Calculated properties

* zinc-blende GaP in F-43m, Te on P's site next to a vacancy of P, charge 0, atom: Te with 4 Ga at 2.63 to 2.99 Å, part of the defect: r2SCAN ΔSCF (remark: such values missed their lab check, which had only other elements; one k-point can split like atoms by about 0.3 eV) Te 3d BE shift referenced to the tellurium-on-phosphorus defect with charge +1 -0.50 eV, initial-state Te 3d binding-energy shift with respect to the Te_P defect with charge +1 -0.43 eV, final-state contribution to the Te 3d core-level shift relative to Te on the P site in charge state +1 -0.07 eV